DFT results

Calculations on monoclinic CoPdNi4 [P2/m, #10] with PBEsol+DMFT yield a long-time d-shell moment in the paramagnet (maximum over sites) of 1.653 μ_B and a largest instantaneous d-shell magnetic moment of 1.889 μ_B.

Calculations on tetragonal CoNiAl2 [P4/mmm, #123] (lattice parameters set to CoNiZn2 values) with PBEsol+DMFT yield a long-time d-shell moment in the paramagnet (maximum over sites) of 0.324 μ_B, a largest instantaneous d-shell magnetic moment of 1.337 μ_B and a quasiparticle mass enhancement factor m*/m_b of 1.493.

Calculations on cubic Pd2P [Fm-3m, #225] (lattice parameters set to Cu2P values) with PBEsol+DMFT yield a long-time d-shell moment in the paramagnet (maximum over sites) of 0.018 μ_B, a largest instantaneous d-shell magnetic moment of 0.803 μ_B and a quasiparticle mass enhancement factor m*/m_b of 1.031.

Calculations on cubic ScZrRu2 [Fm-3m, #225] with PBEsol+DMFT yield a long-time d-shell moment in the paramagnet (maximum over sites) of 0.000 μ_B, a largest instantaneous d-shell magnetic moment of 1.444 μ_B and a quasiparticle mass enhancement factor m*/m_b of 1.063.

With PBEsol+DMFT, we obtain for VWAuPt [Pmmm] a long-time d-shell moment in the paramagnet (maximum over sites) of 0.321 μ_B, a largest instantaneous d-shell magnetic moment of 1.882 μ_B and a quasiparticle mass enhancement factor m*/m_b of 1.161.

Calculations on tetragonal Ti2SiAsTe2 [P-4m2, #115] with PBEsol+DMFT yield a long-time d-shell moment in the paramagnet (maximum over sites) of 0.110 μ_B, a largest instantaneous d-shell magnetic moment of 1.613 μ_B and a quasiparticle mass enhancement factor m*/m_b of 1.140.

Calculations on TaCo3 [Fmmm] with PBEsol+DMFT yield a long-time d-shell moment in the paramagnet (maximum over sites) of 0.442 μ_B, a largest instantaneous d-shell magnetic moment of 1.492 μ_B and a quasiparticle mass enhancement factor m*/m_b of 1.689.

With PBEsol+DMFT, we obtain for Cs2FeCdC6N6 [Fm-3m] a long-time d-shell moment in the paramagnet (maximum over sites) of 0.013 μ_B and a largest instantaneous d-shell magnetic moment of 1.407 μ_B.

Calculations on monoclinic TiHfTaGe6 [P2, #3] (under 4.5 GPa pressure) with PBEsol+DMFT yield a long-time d-shell moment in the paramagnet (maximum over sites) of 0.086 μ_B, a largest instantaneous d-shell magnetic moment of 1.626 μ_B and a quasiparticle mass enhancement factor m*/m_b of 1.045.

Calculations on hexagonal SnCo3Ge2 [P6/mmm, #191] with PBEsol+DMFT yield a long-time d-shell moment in the paramagnet (maximum over sites) of 0.067 μ_B, a largest instantaneous d-shell magnetic moment of 1.365 μ_B and a quasiparticle mass enhancement factor m*/m_b of 1.257.

Calculations on orthorhombic RuPtGeSi [Pmc21, #26] with PBEsol+DMFT yield a long-time d-shell moment in the paramagnet (maximum over sites) of 0.000 μ_B, a largest instantaneous d-shell magnetic moment of 1.419 μ_B and a quasiparticle mass enhancement factor m*/m_b of 1.056.

With PBEsol+DMFT, we obtain for tetragonal Hf2MnRh [P4/mmm, #123] a long-time d-shell moment in the paramagnet (maximum over sites) of 0.134 μ_B, a largest instantaneous d-shell magnetic moment of 1.746 μ_B and a quasiparticle mass enhancement factor m*/m_b of 1.135.

Calculations on cubic TiRh2Al [Fm-3m, #225] with PBEsol+DMFT yield a long-time d-shell moment in the paramagnet (maximum over sites) of 0.101 μ_B, a largest instantaneous d-shell magnetic moment of 1.521 μ_B and a quasiparticle mass enhancement factor m*/m_b of 1.152.

With PBEsol+DMFT, we obtain for tetragonal CuAgCoBr4 [I-4, #82] a long-time d-shell moment in the paramagnet (maximum over sites) of 2.901 μ_B and a largest instantaneous d-shell magnetic moment of 2.921 μ_B.

With PBEsol+DMFT, we obtain for ScHfTi2P2 [I4mm] a long-time d-shell moment in the paramagnet (maximum over sites) of 0.207 μ_B, a largest instantaneous d-shell magnetic moment of 1.644 μ_B and a quasiparticle mass enhancement factor m*/m_b of 1.167.

Calculations on tetragonal Mn2CoZn [P4mm, #99] (under 10 GPa pressure) with PBEsol+DMFT yield a long-time d-shell moment in the paramagnet (maximum over sites) of 2.869 μ_B and a largest instantaneous d-shell magnetic moment of 3.205 μ_B.